Simulation summary

Pd(111) (clean surface), surface Pd atom (bonded to 9 Pd, and to Si of the adsorbate; 0.1 Å above the adsorbate-free surface's top heavy atom) beside reacted SiHMe3 (split into C3H9Si (on Pd) and H (on Pd)), adsorbed at an areal density of 0.95/nm² / PBEsol ΔSCF on r2SCAN+rVV10 geometries (remark: its lab check passed, but had no case like this; other products may be lower) / Pd 3d5/2 binding energy (referenced to the Fermi level, calibrated to one measured line) 335.76 eV / XPS chemical shift of Pd 3d5/2 from the substrate component 0.68 eV